Simulation summary

Q: What does r²SCAN+rVV10 give for N substituting for C (site 1 of 2) in Si2CGe [P3m1] (1 in 8)?
A: The density of states within about 0.4 eV of the Fermi energy is 0.164 states/eV per atom.

Q: What does GFN1-xTB (tight binding) give for a neutral W-on-Se antisite defect (site 2 of 3) in trigonal NbWSSe3 [P3m1] (periodic cell with 24 atoms)?
A: The density of states within about 0.4 eV of the Fermi energy is 0.602 states/eV per atom.

Task: estimate the DFT-PBE result for CaAg3 [Pm-3m] (remark: doubtful).
Answer: density of states within about 0.4 eV of the Fermi energy 0.448 states/eV per atom

Q: What does DFT-PBE give for Sn at the Pb position (next to 10 Pb and 2 Sb) in triclinic Pb4Sb [P-1] (site fraction 1/28) (remark: doubtful: the cells may differ in a second way, such as a distortion that only some of them made, so their differences needn't come from the stated change)?
A: The density of states within about 0.4 eV of the Fermi energy is 0.551 states/eV per atom.